First-principles data

compound, system, theory, result
α-cristobalite SiO₂(101) with a surface Cl concentration of 4.9 × 10¹⁴ atoms/cm², "etch step (*O)3SiCl + Cl2(g) → (*O)2SiCl2 + *OCl (Cl2 breaking the Si-O back bond), 1.63 nm² supercell", r²SCAN+rVV10, bond length d_Si–Cl in the product for the bond formed in the reaction 2.05 Å; bond length d_O–Cl in the product for the bond formed in the reaction 1.69 Å
"Si(110), with one H on each top Si atom", "etch step (*Si)(*SiH)2SiCl + Cl2(g) → (*SiH)2SiCl2 + *SiCl (Cl2 breaking the Si-Si back bond), 1.25 nm² cell", r²SCAN+rVV10, "shorter of the two new Si-Cl bond lengths in the product 2.08 Å; new Si–Cl bond length in the final state, longer of the two 2.09 Å"